Task: estimate the PBE0@PBE result for Sb8Se3S9 (Pm, #6).
Answer: calculated electronic band gap 2.14 eV

Q: What does rSCAN give for B6N3AsP2 (Cm, #8)?
A: The calculated electronic band gap is 0.00 eV.

Q: What does DFT (LDA) give for the (11-20) surface of Cd2SSe (R3m) (6.4 Å film)?
A: The calculated electronic band gap is 1.42 eV.

Q: What does DFT-PBE give for the (11-20) face of InGaSb2 (P3m1, #156) (6.7 Å film)?
A: The calculated electronic band gap is 0.53 eV.
In the lab, bulk Ga0.5In0.5Sb (alloy, F-43m) shows a band gap of 0.34 eV.

Q: What does hybrid DFT (HSE06) give for the (001) face of silicon (9.5 Å film, hydrogen-capped)?
A: The calculated electronic band gap is 1.99 eV.
In experiments on bulk Si (Fd-3m), the band gap is 1.1 eV (bulk).

Q: What does DFT-PBEsol give for the (100) face of CdBe4Se5 (I-4m2, #119) (3.7 Å film)?
A: The calculated electronic band gap is 2.15 eV.

Task: estimate the WC result for the (11-20) face of TaNbC2 (R-3m, #166) (4.7 Å film).
Answer: calculated electronic band gap 0.00 eV

Task: estimate the PBE+D3(BJ) result for SnPtS4 (P2/m, #10).
Answer: calculated electronic band gap 0.72 eV